DFT results

Within PET-OMat-S (machine-learned potential), ZrPd₇As₂ (100) (No. 139) (6.1 Å thick) is found to have a surface energy per unit area of 1.2 J m-2. Y₃Pd₂Zn (101̄0) (No. 164) (4.3 Å thick) was studied in r2SCAN+rVV10, where its surface energy per unit area equals 1.4 J m-2. SrIr₂SnSb (100) (No. 129) (4.4 Å thick) was studied in r2SCAN+SOC (remark: doubtful: it includes the strain energy of another functional's geometry), where its surface energy per unit area equals 0.9 J m-2. CoCu₄Al₅ (100) (No. 12) (20.0 Å thick) was studied in SevenNet-0 (machine-learned potential), where its surface energy per unit area equals 1.3 J m-2. Within LDA, Ti₂InN (112̄0) (No. 166) (7.7 Å thick) (remark: doubtful: it includes the strain energy of another functional's geometry) is found to have a surface energy per unit area of 2.2 J m-2. Within r2SCAN, the (10-11) surface of Ir2PdSn4 (R-3m) (7.2 Å film) is found to have a surface energy per unit area of 0.9 J m-2. Within optB88-vdW, PtCu₄ (001) (No. 87) (5.5 Å thick) (remark: doubtful: it includes the strain energy of another functional's geometry) is found to have a surface energy per unit area of 1.9 J m-2. MgLa₂ (001) (No. 63) (11.4 Å thick) was studied in SCAN+rVV10 (remark: doubtful: it includes the strain energy of another functional's geometry), where its surface energy per unit area equals 0.9 J m-2. The (001) surface of Cs2AgCl (Cmcm) (14.6 Å film) was studied in AM05 (remark: doubtful: it includes the strain energy of another functional's geometry), where its surface energy per unit area equals 0.2 J m-2. The (100) surface of SrO3 (Aea2) (17.6 Å film) was studied in PBEsol, where its surface energy per unit area equals 0.5 J m-2. Cs₂SnBr₄I₂ (100) (No. 139) (15.9 Å thick) was studied in r2SCAN, where its surface energy per unit area equals 0.1 J m-2. The (110) surface of Y4HfRh5 (P4/mmm) (4.7 Å film) was studied in HSE06 (remark: doubtful: it includes the strain energy of another functional's geometry), where its surface energy per unit area equals 1.3 J m-2.